Crystal; Space group; Case; Theory; Result
Ga1 Ge1 H1 Sr1; P3m1; +2% biaxial strain in the (10-10) plane, other dimensions held; GGA-PBE; "average nearest-neighbor distance ⟨d_NN⟩ 2.171 Å; shortest bond length from H to its first coordination sphere 1.814 Å; distance from hydrogen to the furthest atom in its first coordination sphere 1.814 Å"
Hg3SeTe2; P3m1; on the lattice of Cd3SeTe2; GGA-PBEsol; "average nearest-neighbor distance ⟨d_NN⟩ 2.737 Å; average nearest-neighbor distance at the 4-coordinate Hg site 2.756 Å"